DFT results

When CeB2C in R-3m, no. 166 is calculated with r2SCAN, the Vzz(B) is 1.11 ×10²¹ V/m², the asymmetry parameter η of the B EFG tensor is 0.97, the B quadrupolar coupling magnitude is 1.09 MHz, the highest zero-field quadrupole resonance frequency of the B nuclei is 0.624 MHz, the Vzz(C) is 2.83 ×10²¹ V/m² and the asymmetry parameter η of the C EFG tensor is 0.96. We ran r2SCAN shifted to the HSE06 gap on LaMgON in Pca21 and found that its theoretical E_onset − Eg is 0.10 eV, its E_onset (direct absorption, α = 10/μm) is 3.65 eV, its direct absorption coefficient at 589 nm is 0.00 per μm and its η_max of an ideal 0.5 μm thick solar cell (direct transitions only) is 9.7 %. We ran r2SCAN on RhPtIn4 in P4/mmm, no. 123 and found that its unscreened Drude plasma frequency ħω_p is 7.16 eV, its smallest eigenvalue of the unscreened plasma frequency tensor is 6.99 eV, its lowest plasmon energy ħω_pl is 12.81 eV, its LSPR quality factor −ε′/ε″ (λ = 633 nm) is 1.3, its solar absorptance of an opaque sample is 27 % and its visible light transmission (VLT) through a 10 nm film is 47 %. When Ta4WGeB2 in I4/mcm, no. 140 is calculated with r2SCAN, the mean Bader atomic volume of tantalum is 14.3 Å^3, the mean Bader atomic volume of tungsten is 15.4 Å^3, the mean Bader atomic volume of germanium is 17.3 Å^3 and the mean Bader atomic volume of boron is 10.6 Å^3.